Formula & Space group & experimental value & Functional & Remark & B/G ratio & Longitudinal elastic wave velocity (v$_{l}$) [km/s] & Shear sound velocity [km/s] & Average elastic wave velocity v$_{m}$ [km/s] & Debye temp. [K] & Minimum lattice thermal conductivity κ$_{min}$ [W m⁻¹ K⁻¹] \\
\hline
CsCa(NO$_{2}$)$_{3}$ & #146 & - & DFT (r2SCAN) & - & 2.06 & 3.96 & 2.15 & 2.40 & 287 & 0.74 \\
BiSeCl & #62 & - & r2SCAN+rVV10 & - & 1.97 & 2.59 & 1.43 & 1.59 & 159 & 0.34 \\
La$_{2}$PdAl$_{3}$ & #194 & - & DFT (r2SCAN) & metallic, and in good metals electrons carry most of the heat & 2.01 & 4.66 & 2.55 & 2.84 & 304 & 0.70 \\
EuPdSi & #198 & - & DFT (r2SCAN) & metallic, and in good metals electrons carry most of the heat & 3.65 & 3.92 & 1.76 & 1.98 & 210 & 0.53 \\
Ti4ZnC3 & P63/mmc & - & DFT (r2SCAN) & metallic, and in good metals electrons carry most of the heat & 1.46 & 8.02 & 4.80 & 5.31 & 691 & 1.9 \\
stibnite Sb$_{2}$S$_{3}$ & - & Debye temperature 310 K (orthorhombic) & r2SCAN+rVV10 & - & 1.70 & 3.35 & 1.92 & 2.13 & 218 & 0.47 \\
Hf$_{2}$ZrTaN$_{4}$ & #10 & - & DFT (r2SCAN) & metallic, and in good metals electrons carry most of the heat & 1.82 & 6.37 & 3.59 & 3.99 & 528 & 1.5 \\
ordered TiTe$_{0.5}$Se$_{1.5}$ & #6 & - & r2SCAN+rVV10 & metallic, and in good metals electrons carry most of the heat & 1.50 & 3.40 & 2.02 & 2.24 & 232 & 0.50 \\
Cu$_{2}$HgGeTe$_{2}$Se$_{2}$ & #5 & - & r2SCAN+rVV10 & - & 2.61 & 3.69 & 1.86 & 2.09 & 211 & 0.48 \\
TaSbO$_{5}$ & #15 & - & DFT (r2SCAN) & - & 1.95 & 7.09 & 3.91 & 4.36 & 564 & 1.6 \\
Lu$_{4}$NiGa$_{12}$ & #229 & - & DFT (r2SCAN) & metallic, and in good metals electrons carry most of the heat & 1.51 & 4.35 & 2.58 & 2.86 & 329 & 0.79 \\
Zr$_{3}$VF$_{15}$ & #167 & - & r2SCAN+U & - & 1.79 & 6.51 & 3.69 & 4.10 & 533 & 1.5 \\